Computed values

unsupported 4-cation-layer (001) slab cleaved from ferroelectric o-ZrO2 (Pca21), polar axis [001], adsorbed species: OH⁻ (positive face) and H⁺ (negative face), 1 each per 27 Å² by HSE06 on r²SCAN+rVV10 geometries (remark: not checked against measurements; sensitive to the arrangement of H) -> ΔE_vac (P+ surface minus P− surface) -0.06 eV
unsupported 8-cation-layer (101) slab cleaved from ferroelectric o-HfO2 (Pca21), polar axis c, in-plane lattice relaxed, with areas as cut, with 1 × (OH⁻ added on the positive face and H⁺ added on the negative face) per 36 Å² cell by LDA on r²SCAN+rVV10 geometries (remark: not checked against measurements; sensitive to the arrangement of H) -> ΔE_vac (P+ surface minus P− surface) -0.03 eV
unsupported 12-cation-layer (001) slab cleaved from ferroelectric o-Hf0.5Zr0.5O2 (Pca21), polar c axis, layer-by-layer Hf/Zr ordering, OH⁻ and H⁺ adsorbed on the positive and negative faces respectively, each at 1 per 26 Å² by LDA on r²SCAN+rVV10 geometries (remark: not checked against measurements; sensitive to the arrangement of H) -> ΔE_vac (P+ surface minus P− surface) 0.54 eV